DFT results

At the DFT-r2SCAN level, AlMn2Ru3 (Cmmm, #65) shows an E_f of -0.34 eV per atom.
At the DFT-r2SCAN level, CaScNi2Ge2 (P-3m1) shows a reflectivity at 450 nm of 37 %, a reflectivity at 550 nm of 49 %, a reflectivity at 633 nm of 47 % and a reflectivity at 650 nm of 46 %.
According to DFT-r2SCAN, GdN4Nb2 (Cmcm, #63) has a Gd magnetic moment of 6.87 Bohr magnetons.
At the DFT-r2SCAN level, MnFe4 (Fmmm) shows an E_f of 0.09 eV per atom.
According to DFT-r2SCAN, MgZn (Pmma) has a mean Bader atomic volume of magnesium of 6.6 Å³ and a mean Bader atomic volume of zinc of 28.0 Å³.
According to DFT-r2SCAN, FeNiAs4 (P2/m) has a Fe 3d partial density of states at the Fermi level per eV per Fe atom of 0.28, a Ni 3d partial density of states at the Fermi level per eV per Ni atom of 0.18, an As 4s partial density of states at the Fermi level per eV per As atom of 0.017 and an As 4p partial density of states at the Fermi level per eV per As atom of 0.13.
According to GW (G₀W₀@r²SCAN), Ba3O6RhSc (R-3c, #167) has a calculated lowest direct bandgap of 4.10 eV, a QP weight at the VBM of 0.75, a QP renormalization factor Z_CBM of 0.78, a calculated band gap with SOC of 4.03 eV and a calculated lowest direct bandgap including spin-orbit interaction of 4.09 eV.
According to r²SCAN+U, F2Ni2O3Se (Pnma, #62) has a 3d orbital population per Ni atom (occupied states) of 8.2, an occupied Ni 3d band centre relative to the VBM of -2.33 eV, a 4p orbital population per Se atom (occupied states) of 2.1, an occupied Se 4p band centre relative to the VBM of -4.80 eV, a 2p orbital population per O atom (occupied states) of 5.0 and an occupied O 2p band centre relative to the VBM of -2.97 eV.